At the r²SCAN+rVV10//rev-vdW-DF2 level, the reaction Co(acac)* + H* → Co* + Hacac* on Co/Si-terminated CoSi2(110) (Hacac: acetylacetone (enol), acac: acetylacetonate) (remark: this method puts whole depositions too far uphill) shows a reaction energy (each species adsorbed separately) of -0.23 eV.

At the optB88-vdW//rev-vdW-DF2 level, the reaction Zr(N(CH3)2)3(Cp)* + H* → Zr(N(CH3)2)2(Cp)* + HN(CH3)2* on Al-terminated D023-ZrAl3(110) (remark: this method puts whole depositions too far uphill) shows a reaction energy (each species adsorbed separately) of -1.31 eV.

According to r²SCAN+rVV10//rev-vdW-DF2, the reaction cyclo[C(CHCH)CCCHCH]* → CHCHCCHCHCC* on Al-terminated NiAl(100) (remark: not checked against measurements) has a reaction energy (each species adsorbed separately) of 0.19 eV.

According to HSE06-D3(BJ)//r²SCAN+rVV10, the etch step (*Ge)SiHF2 + HF(g) + H2O(g) → *GeH + H2O(g) + SiHF3(g) (HF breaking the last Si-Ge back bond, with H2O as the proton's relay) on H/Ge(111) at a coverage of one H on every top-layer Ge atom (1.25 nm² surface cell) (remark: not checked against measurements; other bonds change too) has a reaction energy (from the separated reactants to the separated products) of -1.04 eV, a reaction energy (from the separated reactants to the adsorbed products, before desorption) of -1.42 eV and a desorption energy of both gaseous products of 0.38 eV.

According to RPBE//rev-vdW-DF2, the loss of one H atom from adsorbed CHCCHC to the Ir(100) surface, leaving CCHCC* and H* (remark: not checked against measurements) has a reaction energy (each species adsorbed separately) of 0.42 eV.

According to rev-vdW-DF2, the loss of one H atom from adsorbed CH2CCHCO to the Al/Ru-terminated RuAl(110) surface, leaving CHCCHCO* and H* (remark: not checked against measurements) has a reaction energy (each species adsorbed separately) of -0.62 eV.

According to RPBE//rev-vdW-DF2, the loss of one H atom from adsorbed CH2OH to the Si/Ti-terminated Ti5Si3(0001) surface, leaving HCHO* and H* (remark: not checked against measurements; the program warned about an electronic state) has a reaction energy (each species adsorbed separately) of -1.69 eV.

According to optB88-vdW//rev-vdW-DF2, the reaction CH3C* → CH2C* + H* on Ni/Si-terminated NiSi(010) (axes b < a < c) (remark: not checked against measurements) has a reaction energy (each species adsorbed separately) of -0.16 eV.

According to optB88-vdW//rev-vdW-DF2, the reaction Cu(CH3)* + H* → Cu* + CH4* on Al/Cu-terminated η2-CuAl(001) (axes b < c < a) (remark: this method puts whole depositions too far uphill) has a reaction energy (each species adsorbed separately) of 0.19 eV.

At the HSE06-D3(BJ)//r²SCAN+rVV10 level, the reaction O-H* + O-La(OH)2* → (O)2La(OH)* + H2O (condensation; following O-H* + LaCp3 → O-La(C5H5)2* + CpH and then O-La(C5H5)2* + H2O → O-La(C5H5)(OH)* + CpH and then O-La(C5H5)(OH)* + H2O → O-La(OH)2* + CpH; the grafted La is bonded to two O and three OH of the surface) on OH-covered a-SiO2 with 4.1 OH sites per nm² (1.45 nm² supercell) (remark: not checked against measurements; one patch of a glass that a learned potential made; other bonds change too; the initial surface has a lower form) shows a reaction energy (to the separated products) of 0.38 eV and a reaction energy (to the adsorbed products, before desorption) of -0.53 eV.

At the RPBE//rev-vdW-DF2 level, the reaction Al(EtCp)I2* → AlI2* + (EtCp)* on Al-terminated Ni2Al3(10-11) (remark: this method puts whole depositions too far uphill; an adsorbate's ring lies on the surface, and has nearly left its metal) shows a reaction energy (each species adsorbed separately) of -0.53 eV.

According to RPBE//rev-vdW-DF2, the reaction O2* → 2 O* on Rh(111) precovered with 3.0 PF3 per nm² (1.01 nm² cell) (remark: not checked against measurements) has a reaction energy (each species adsorbed separately) of -2.50 eV.

At the rev-vdW-DF2 on r²SCAN+rVV10 geometries level, the reaction Hf-O + H2O → Hf-OH + H-O of one molecule with one Hf-O bond in La2Hf2O7 (amorphous) (minimum from a search over such bonds) (remark: the same calculation in r2SCAN+rVV10 missed its lab check on reaction energies; a learned potential made the glass; the search is unsure in glasses with a metal; may be too high, as the bonds picked for it gave no value; the attacked bond doesn't fully break; the energy may include a settling of the glass) shows a reaction energy (from the free gas and the empty glass, negative if favourable) of -0.39 eV.

At the HSE06-D3(BJ)//r²SCAN+rVV10 level, the reaction O-ZnCl* + H2O → O-Zn(OH)* + HCl (co-reactant's ligand exchange; following O-H* + ZnCl2 → O-ZnCl* + HCl; the grafted Zn is bonded to one O and one OH of the surface) on hexagonal (wurtzite) ZnO(0001), hydroxylated with 5.6 bridging OH per nm² (1.08 nm² supercell) (remark: not checked against measurements; the polar slab has an unscreened field; the reference surface relaxed to a lower form; the surface rearranged as it relaxed) shows a reaction energy (from the separated reactants to the separated products, at the best site found) of 1.03 eV.

According to r²SCAN+rVV10, the reaction Ga-O + HCl → Ga-Cl + H-O of one molecule with one Ga-O bond in InGaZnO4 (amorphous) (one 1.91 Å bond screened for low saddle-point and product energies, nearest neighbours 5 O for the attacked Ga and 3 Ga for the leaving O, whose remaining bonds lie 125° and 131° from this one) (remark: this method missed its lab check on reaction energies; a learned potential made the glass; other bonds change too; the search is unsure in glasses with a metal; the molecule falls apart with no barrier; includes a lasting rearrangement of the glass) has a reaction energy (from the free gas and the empty glass, negative if favourable) of -1.11 eV.

At the optB88-vdW//rev-vdW-DF2 level, *HCOOH → *COOH + *H on CH3*-precovered Ru(0001), 5.9 CH3* nm⁻² (surface cell area 1.02 nm²) (remark: not checked against measurements) shows a reaction energy (each species adsorbed separately) of -0.80 eV.